Computed values

DFT-r2SCAN gives indium fluoride (InF2) in C2/c, No. 15 a total (electronic + ionic) dielectric constant of 15.

DFT-r2SCAN predicts that BaSc2(SeO3)4 in P-1, No. 2 has a total (electronic + ionic) dielectric constant of 13.